At the GGA-PBEsol level, WTaCo3Ir intermetallic (space group R3m, No. 160) shows a ΔHf of -0.17 eV per atom.